Simulation summary

crystal, symmetry, case, theory, remark, result, observed
WMo2Se6, No. 8, under an applied pressure of 1.5 GPa, PET-OMat-S+D3(BJ) (machine-learned potential), without LO-TO splitting, top zone-centre optical mode 337 cm-1, -
MnCa2O3, No. 71, -, hybrid DFT (HSE06), without LO-TO splitting, top zone-centre optical mode 696 cm-1, -
ordered Cd0.75Hg0.25S0.5Se0.5, No. 160, -, PET-OMat-S (machine-learned potential), -, Hill shear modulus 16.01 GPa; E_Hill 43.19 GPa; elastic stiffness coefficient c11 73.94 GPa; elastic stiffness coefficient c12 36.41 GPa; elastic stiffness coefficient c13 32.04 GPa; elastic stiffness coefficient c33 78.77 GPa, -
Pt2Mo, No. 71, +0.8% (100) biaxial strain, HISS, -, mean density of states in a window of roughly ±0.2 eV centred on EF 0.464 states/eV per atom; mean Fermi velocity ⟨vF⟩ 6.838 10⁵ m/s; E_strained − E_unstrained 3.805 meV per atom; mean in-plane stress (negative in compression) 5.200 GPa, -
ordered HgS0.75Se0.25, No. 139, lattice fixed to that of Cd4S3Se, hybrid DFT (HSE06), without LO-TO splitting, top zone-centre optical mode 244 cm-1, -
Ta4Nb2V, Cmmm, -, hybrid DFT (HSE06), -, cell volume per atom 18 Å^3/atom, -
ZrBi2CaO6, No. 146, under an applied pressure of 6 GPa, DFT-PBEsol, -, ε(0) 33, -
BTe, No. 166, -, HSE06+BSE, -, RI at 589 nm (incl. excitons) 3.485, -
CdScLaMg, No. 216, "ε = +2% along [100], all other strain components zero", hybrid DFT (HSE06), without LO-TO splitting, top zone-centre optical mode 213 cm-1, -
NiPtSi2, No. 99, -, PBEsol+DMFT, -, largest persistent d-electron local moment in the paramagnet 0.031 μ_B; maximum equal-time d-shell moment 0.972 μ_B; quasi-particle mass in units of the bare band mass 1.069, -
Ir4Cu3, R3, -, hybrid DFT (HSE06), -, cell volume per atom 13 Å^3/atom, -
Tl2PbI4, C2/m, -, evGW@r2SCAN, -, computed energy band gap 3.3 eV, -
La3Ba, No. 123, -, BEEF-vdW, -, Debye temperature from elastic wave velocities 135.9 K, -
SnZn2SeS3, No. 8, -, PET-OMat-S (machine-learned potential), -, bulk modulus B0 34 GPa, -
Bi2CeCu3, No. 164, -, DFT-PBEsol, -, density 10.15 g/cm3; mean distance to the closest neighbouring atom 2.759 Å; unit-cell parameter a 4.389 Å; c-axis lattice parameter 7.341 Å; average distance from the Cu site to its first coordination shell 2.792 Å, -
IrWTa2, No. 225, -, RPA@PBEsol, doubtful: it includes the strain energy of another functional's geometry, enthalpy of formation -0.3 eV per atom, -
ordered Mg0.25Zn0.75Se0.5Te0.5, No. 8, -, hybrid DFT (HSE06), -, wavenumber of the lowest-lying optical phonon at the Brillouin zone centre (negative if imaginary) 48.88 cm-1, -
TiHf2N2, No. 166, +1.12% [0001]/[1-100] shear strain, hybrid DFT (HSE06), -, computed energy band gap 0.0 eV, -
full-Heusler AlCo2Mn, -, -, AM05, -, cell volume per atom 11 Å^3/atom, -
indium monoselenide, No. 12, "+1.5% (100) biaxial strain, out-of-plane dimension fixed", DSH, -, computed smallest direct gap 2.317 eV, "unstrained InSe (rhombohedral, R3m): smallest direct gap 1.35 eV"
AgCd2InSe4, I-42m, -, PET-MAD-S 1.6 (machine-learned potential), without LO-TO splitting, top zone-centre optical mode 198 cm-1, -
ScBaS2F, No. 123, -, DFT (r2SCAN), -, cell volume per atom 22 Å^3/atom, -
Ca2CoPt3, R-3m, -, HISS, not the ground state, total magnetic moment per atom 0.3 Bohr magnetons per atom, -
ordered In0.4Ga0.4Al0.2Sb, No. 160, -, hybrid DFT (HSE06), -, computed energy band gap 0.3 eV, -